DFT results

| Crystal | System | Functional | Remark | Result |
|---|---|---|---|---|
| bare Ru(0001) | reaction Ru(tmm)(CO)3 → C7H5O3Ru* + H* (by C-H scission; Ru(tmm)(CO)3 = tricarbonyl(trimethylenemethane)ruthenium) at a full inhibitor layer of 1,2,4-triazole (bound by triazole → C2H3N3*; 3.8 per nm²), less one molecule per cell,, 1.57 nm² cell | r²SCAN+rVV10 | not checked against measurements; the inhibitors move aside, over an unknown barrier; the top may be a constrained point on the way into the layer | transition-state energy (relative to the separated reactants) -1.01 eV; shift of the transition-state energy by the inhibitor (inhibited less uninhibited surface, each at its best site) 2.62 eV |
| a-HfO2 (6.7 OH/nm²) | reaction [C6H13S]* + Hf(NMe2)4 → NMe2* + [C6H13S]Hf(NMe2)3 (Hf(NMe2)4 = tetrakis(dimethylamido)hafnium) at a full inhibitor layer of hexanethiol (bound by HexSH + OH* → C6H13S* + H2O; 4.2 per nm²), less one molecule per cell,, 1.19 nm² supercell | optB88-vdW//r²SCAN+rVV10 | not checked against measurements; from a constrained structure, not a true saddle; one patch of a glass that a learned potential made; the constraint may raise the top | transition-state energy (relative to the separated reactants) 0.20 eV; activation barrier (from the adsorbed state) 1.30 eV |